First-principles data

[r²SCAN-D4//ωB97X-D3(BJ)] gas-phase dissociation InMe2(iPr-amd) → InMe2 + iPr-amd, iPr-amd: N,N'-diisopropylacetamidinato (remark: not checked against measurements): BDE at 0 K = 3.51 eV
[DD-PBE0] one extra water molecule, undissociated or as two hydroxyl groups, in amorphous Ga-Zn oxide with Ga:Zn = 2:1 (remark: a learned potential made the glass; not checked against measurements, and a related check on crystals missed): standard deviation over sites beside voids of the energy of two hydroxyls relative to the undissociated molecule = 0.39 eV
[PBE0-D3(BJ)//ωB97X-D3(BJ)] gas-phase dissociative electron attachment e⁻ + YCp2(SH) → YCp2 + SH⁻ (remark: not checked against measurements): 0 K thermochemical limit for the reaction = 2.03 eV
[LAK on r²SCAN geometries] amorphous gallium zinc oxide with an atomic Ga:Zn ratio of 1:2, O atom (bonded to 4 Zn; 3.93 Å from the defect) at an O vacancy (charge 0; the missing O was bonded to 4 Zn; nearest metals Zn at 1.7 Å, Zn at 1.8 Å, Zn at 2.0 Å, Zn at 3.1 Å and Zn at 3.3 Å) (remark: such values missed their lab check; a learned potential made the glass): C_Q(¹⁷O) = 5.35 MHz
[HSE] 4H-silicon carbide, fluorine-beryllium pair (F_C–Be_Si), 4H polytype, charge 0, spin 1/2, on the hexagonal site of Si and the quasi-cubic site of C, about C1 symmetry, nucleus: Si with 4 C at 1.87 to 1.89 Å, 2.92 Å from the atom with the most spin (remark: this charge is never the stable one; the isotropic part lacks core polarization): isotropic hyperfine interaction with the ²⁹Si nucleus = -42.7 MHz, anisotropic ²⁹Si hyperfine constant b (A∥ = a + 2b) = -2.08 MHz
[r²SCAN] HfZrO4 (Pc), W on Hf's site next to interstitial H, polar orthorhombic phase, Hf and Zr in alternate (001) planes, charge -2, C1 symmetry, local vibrational mode: the 2nd highest of 3: change in harmonic wavenumber upon deuteration at the defect's H site = -369.9 cm^-1, harmonic isotopic frequency ratio ω_H/ω_D (D substituted for the H atom of the defect) = 1.383
[GGA-PBEsol] hydroxylated monoclinic HfO2(-111) with terminal and bridging OH densities of 2.3 and 2.3 nm⁻² respectively, band of the umbrella of CH3 bonded to C (mixed with the bend of CH bonded to two C and Ru; C-C stretch of CH bonded to two C and Ru; one mode per cell) at the reacting site after the step O-H* + Ru(EtCp)(dmpd) → O-Ru(EtCp)* + Hdmpd (dmpd = 2,4-dimethylpentadienyl), cell covering 1.3 square nanometres (remark: not checked against measurements; the product may have lower forms): infrared band strength per cell for out-of-plane polarisation = 0.8 km/mol
[harmonic transition-state theory on rev-vdW-DF2] reaction Sc(MeCp)3* → Sc(cyclo[C(CH2)CHCHCHCH])(MeCp)2* + H* on Al/Sc-terminated Al3Sc(111) precovered with 3.4 C2H5 per nm², 2.03 nm² of surface per periodic cell (remark: this method missed its lab check on clean surfaces' barriers; the surface itself rearranges; the layer rearranges into a higher form than its reference, and a lower one may exist; any barrier to entering the layer is left out; may be too fast, as any rise to the separated fragments isn't counted): log10 of the reactive sticking coefficient at 300 °C, neglecting site blocking by the layer = -8.3